Simulation summary

Calculations on Si₂Se₃ (space group P1̄) with r²SCAN+rVV10 yield a density of 3.39 g/cm³, an energy above competing phases of 11 meV/atom and a cohesive energy of 3.99 eV/atom.
Calculations on the (100) face of SrFe₂ScAsO₃ (space group I4mm) with r2SCAN yield a surface energy of 0.75 J/m².
With r²SCAN+U, we obtain for ZnCrF₄ (space group P2₁/c) a volume of 12.2 Å³ per atom.
Calculations on LaPaB₈ (space group P4₂/mnm) with r2SCAN yield a volume of 10.6 Å³ per atom.
With r2SCAN, we obtain for the (110) face of 3C-SiC (space group F4̄3m) an ionization energy of 5.66 eV. In the lab, SiC (cubic, F-43m) shows an ionisation energy of 7 eV (photoemission threshold).
With r2SCAN, we obtain for the (110) surface of Cs6MgSc4TiS12 (space group P2/m) a surface energy of 0.29 J/m².
Calculations on LiMnTe₂ (space group Pnnm) with r2SCAN yield a largest atomic moment of 4.11 μB, a magnetisation of 0.48 T, a size of the spin polarisation at Fermi level of 94 % and a lead of parallel spins over the best other order of 70 meV per magnetic atom.
With r²SCAN+U, we obtain for Ge3MoO6 (space group R-3) a magnetic moment of 0.00 μB per atom.
Calculations on Mg₃Ta₂N₄ (space group P6₃/mmc) with r2SCAN yield a density of 7.80 g/cm³, an energy above competing phases of 129 meV/atom, a cohesive energy of 5.55 eV/atom and a states at Fermi level of 0.38 per eV per atom.
With r2SCAN, we obtain for the (130) surface of TaRhCu (space group Cmcm) a surface energy of 2.22 J/m².
With r2SCAN, we obtain for Zn₂ScF₇ (space group P1̄) (spin-paired calculation) a volume of 12.1 Å³ per atom.
Calculations on Ti₃MnFe₂N (space group Fd3̄m) with PBEsol yield a density of 6.62 g/cm³, an energy above competing phases of 12 meV/atom and a states at Fermi level of 0.69 per eV per atom.
Calculations on VFe₆Ir₂Ga₃ (space group Imm2) with r²SCAN+rVV10 yield a magnetic moment of 1.17 μB per atom.
With r2SCAN, we obtain for CaZrP₂ (space group R3̄m) a bulk modulus of 86 GPa.
With r2SCAN, we obtain for Ni₂Al₃ (space group P4̄c2) a density of 4.96 g/cm³, an energy above competing phases of 258 meV/atom, a cohesive energy of 4.40 eV/atom and a states at Fermi level of 0.28 per eV per atom. In experiments on Ni2Al3 (hexagonal, P-3m1), the density is 4.76 g/cm³.
With r2SCAN, we obtain for CsNa₂YBi₂ (space group Pmc2₁) a volume of 38.8 Å³ per atom.
Calculations on Mg3ZnO4 (space group Pm-3m) with r2SCAN yield a density of 4.46 g/cm³, an energy above competing phases of 22 meV/atom and a cohesive energy of 4.86 eV/atom.
With r²SCAN+rVV10, we obtain for Ni₂Sb₂Te₅ (space group P1) a density of 6.80 g/cm³, an energy above competing phases of 39 meV/atom, a cohesive energy of 3.28 eV/atom and a states at Fermi level of 0.29 per eV per atom.
With diffusion Monte Carlo on cohesion (with LDA's fixed nodes), we obtain for Sb(TeO3)Cl (space group R32) a cohesive energy by diffusion Monte Carlo of 3.44 eV per atom.
Calculations on AgSbS₂ (space group P4₁22) with PBEsol yield a density of 5.86 g/cm³, an energy above competing phases of 21 meV/atom and a states at Fermi level of 0.01 per eV per atom. Experimentally, AgSbS2 (miargyrite, C2/c) has a density of 5.36 g/cm³.
With r2SCAN, we obtain for NiPd₆Sb (space group Fm3̄m) a bulk modulus of 171 GPa.
With r²SCAN+DMFT at 600 K with a fixed double counting, we obtain for CoPd₂Au₆Zn₉ (space group P3̄1m) (double counting: fixed, bands: r2scan, kelvin: 600) a magnetic ions' share of the states at the poorer edge of the gap by DMFT, taken as 0 if there is no gap or a wide band sets it of 0.00 %.
Calculations on Fe₇O₁₁ (space group C2/c) (double counting: following, bands: pbesol, kelvin: 600) with PBEsol+DMFT at 600 K yield a magnetic ions' share of the states at the poorer edge of that gap of 10 %.
With r2SCAN, we obtain for Na₂Sr₂Nb₆W₃Te₃O₃₆ (space group P3̄m1) a shear modulus of 87 GPa and a Young's modulus of 196 GPa.
Calculations on ScVN₂ (space group R3̄m) with PBEsol+DMFT at 600 K, paramagnetic yield a mass enhancement by DMFT of 1.72, an electronic heat capacity coefficient γ by DMFT, per formula unit of 8.2 mJ/(mol K²), a largest instantaneous local moment along one axis by DMFT of 1.82 μB, a paramagnet's largest lasting local moment along one axis by DMFT of 0.61 μB and a paramagnet's gap by DMFT of 0.0 eV.
With r2SCAN, we obtain for K2CuMn2(SH)S3 (space group Pmc21) a shear modulus of 11 GPa and a Young's modulus of 29 GPa.
With r²SCAN+U, we obtain for NiFe₂O₄ (space group Cm) a largest atomic moment of 3.96 μB and a magnetisation of 0.00 T. In the lab, NiFe2O4 (Fd-3m) shows an ordered moment of 4.73 μB (for Fe, octahedral site, neutron diffraction). In the lab, NiFe2O4 (spinel, Fd-3m) shows a saturation magnetisation of 0.339 T (298 K).
Calculations on RbSmGaH₇ (space group P2₁/c) with r2SCAN (remark: 4f moments left out) yield a magnetic moment of 0.00 μB per atom.
Calculations on the (110) surface of K5Ag6TbCu2F32 (space group P2) with r2SCAN (remark: may be polar) yield a surface energy of 0.34 J/m².
With HSE06, we obtain for Co₂Mn₅S₈ (space group Cm) a computed least direct gap of 1.38 eV.
Calculations on V₄CuGa₃ (space group P4̄m2) with r2SCAN yield a density of 7.10 g/cm³, a cohesive energy of 4.11 eV/atom and a states at Fermi level of 0.396 per eV per atom.
With HSE06, we obtain for CaBiO(PO₄) (space group P1̄) a computed band gap of 4.79 eV.